DFT results

| compound | symmetry | system | theory | work function [eV] |
|---|---|---|---|---|
| WMoN2 | Imm2 | (100) surface, 7.1 Å film | PBE | 4.50 |